* transition state of the gas-phase ligand exchange MoCp(CO)2(NO) + Al(CH3)3 → Mo(CH3)(CO)2(NO) + Al(CH3)2Cp, S = 0 pathway: ωB97X-V Al-C distance (forming bond) 2.05 Å, Al-C Mayer bond order (forming bond) 0.77
* diamond cubic Si, Al_Si-Pt_Si associate, total magnetic moment 1 μB for q = 0 and 0 μB for q = -1: HISS (remark: the spin is unsure; this method missed its lab check) transition level above valence band (0/-1) 0.77 eV, transition level below conduction band (0/-1) 0.65 eV
* cleavage of the Si–O bond by aqueous F⁻ in the Si(OSiH3)F2-OSiH3 cluster model of SiO2, 6 additional explicit H₂O, etchant at 1 mol L⁻¹, associative reaction path: LC-ωPBE-D3(BJ)/SMD//B3LYP-D4 (remark: this method missed its lab check; in ωB97M-V/SMD it lies below a neighboring minimum, so is no barrier from that side) Gibbs energy of the first transition state relative to the separated reactants (Si-F forms, 25 °C) 17.8 kJ/mol
* Ni-decorated Σ17 (410)[001] symmetric tilt GB in face-centred cubic Cu, 1.26 solute atoms/nm²: PBEsol (remark: the same calculation in r2SCAN missed its lab check; the solute's site lies off the boundary plane) segregation energy from its most stable site in bulk Cu (negative if bound) (most stable site) 0.01 eV
* gas-phase ion-pair formation e⁻ + Si(nBu)Cl3 → SiCl3⁻ + nBu⁺ (rearranged) + e⁻: CCSD(T)//ωB97X-D3(BJ) (remark: not checked against measurements) thermochemical threshold energy at 0 K 8.18 eV
* Ni1 Si2 (Fm-3m, No. 225), vacancy-assisted Cd migration, substitutional on the Si site, paired with V_Si: RPBE on r²SCAN geometries (remark: not checked against measurements; an upper bound; activation energies built on it missed their lab check) migration barrier (in all three dimensions) 1.05 eV, top of the highest hop in which the guest moves (above the lowest guest-vacancy pair) 0.31 eV
* amorphous ternary oxide containing gallium and zinc in a mole ratio of 1 to 1, Zn atom (bonded to 4 O; 2.78 Å from the defect) at an O vacancy (charge 0; the missing O was bonded to 2 Ga and 1 Zn; nearest metals Ga at 1.2 Å, Ga at 1.6 Å, Zn at 2.1 Å, Zn at 2.8 Å and Ga at 3.2 Å): r²SCAN (remark: such values missed their lab check; a learned potential made the glass; the sign means little, as η is near 1) quadrupole coupling C_Q of ⁶⁷Zn 17.1 MHz, field-gradient asymmetry η 0.90
* perovskite BaTiO3 with 1 In for Ti and 1 Nb for Ti in 8 formula units, lowest arrangement found, stress-free, space group Cm, pseudocubic axes a ≤ b ≤ c: PBEsol on r²SCAN+rVV10 geometries (remark: this method missed its lab check) optical permittivity along a 5.64, optical permittivity along b 5.64, optical permittivity along c 5.42
* gas-phase proton-transfer reaction MoOCl3 + HCOOH → MoO(HCOO)Cl2 + HCl: PBE0-D3(BJ)//ωB97X-D3(BJ) (remark: the same calculation in ωB97M-V missed its lab check on activation energies) activation enthalpy at 298 K (from separated reactants, doublet path) -8.3 kJ/mol
* amorphous In-Ga-Zn oxide (In:Ga:Zn = 2:3:1), O atom (bonded to 1 In, 1 Ga and 1 Zn; 3.19 Å from the defect) at an O vacancy with one H 3.0 Å away (charge -1; as H on metal; the missing O was bonded to 2 Ga and 1 Zn; the metals nearest to the vacant site are Zn at 1.8 Å, In at 2.0 Å, In at 2.5 Å, Ga at 3.3 Å and Ga at 3.5 Å): r²SCAN (remark: such values missed their lab check; a learned potential made the glass; metals trap two of the electrons, and in HSE06 such forms are almost never as stable as charge +1; includes a lasting rearrangement of the glass) quadrupole coupling C_Q of ¹⁷O 5.30 MHz, field-gradient asymmetry η 0.32
* bare Mo(110), surface Mo atom (bonded to H and 10 Mo, and to C and Pt of the adsorbate; 0.1 Å above the adsorbate-free surface's top heavy atom; one of 2 alike) beside intact adsorbed Pt(MeCp)Me3, coverage 0.89 per nm²: RPBE ΔSCF on r²SCAN+rVV10 geometries (remark: its lab check passed, but had no case like this; partly dissociated, with a bond stretched by over 18%) core-level Mo 3d5/2 binding energy (from the Fermi level, calibrated to one measured line) 227.86 eV, core-level Mo 3d5/2 binding-energy shift (relative to the substrate's own line) -0.04 eV
* zinc-blende AlSb, bismuth incorporated on the aluminum sublattice: r²SCAN+rVV10 with HSE06 band edges (remark: spin-orbit coupling matters here, and is left out; a charge may not be stable) transition level above valence band (+2/+1) 0.21 eV, transition level below conduction band (+2/+1) 1.54 eV